Simulation summary

Task: estimate the r2SCAN on HSE06 geometries result for Be on Ga's site next to a vacancy of Ga in wurtzite GaN [P63mc] (charge -2, spin 1, about C1 symmetry, nucleus: Be with 4 N at 1.76 to 1.82 Å, part of the defect, 1.76 Å from the atom with the most spin).
Answer: isotropic ⁹Be HFCC a_iso 2.57 MHz, ⁹Be dipolar HFC constant A_dip (A∥ = A_iso + 2A_dip) -0.56 MHz, ⁹Be nuclear quadrupolar coupling constant CQ 0.17 MHz and Voronoi atomic spin population ρ -0.007 electrons

Q: What does PBEsol on HSE06 geometries give for a lithium–beryllium defect pair (Liᵢ–Be_Ga) in monoclinic Ga₂O₃ (charge +1, spin 1/2, on the Ga site with 4 O at a mean 1.84 Å, about Cs symmetry, nucleus: Be with 3 O at 1.56 to 1.58 Å and 1 Li at 2.34 Å, part of the defect, 2.74 Å from the atom with the most spin)?
A: The isotropic ⁹Be HFCC a_iso is 0.93 MHz, the ⁹Be dipolar HFC constant A_dip (A∥ = A_iso + 2A_dip) is -0.19 MHz, the ⁹Be nuclear quadrupolar coupling constant CQ is 1.93 MHz and the Voronoi atomic spin population ρ is -0.003 electrons.

Task: estimate the PBEsol on HSE06 geometries result for a beryllium–beryllium defect pair (Be_C–Be_C) in cubic diamond (C) (charge +1, spin 1/2, about Cs symmetry, nucleus: Be with 3 C at 1.80 to 1.86 Å and 1 Be at 1.84 Å, part of the defect, 1.8 Å from the atom with the most spin).
Answer: isotropic ⁹Be HFCC a_iso 3.26 MHz, ⁹Be dipolar HFC constant A_dip (A∥ = A_iso + 2A_dip) -1.71 MHz, ⁹Be nuclear quadrupolar coupling constant CQ 0.31 MHz and Voronoi atomic spin population ρ 0.063 electrons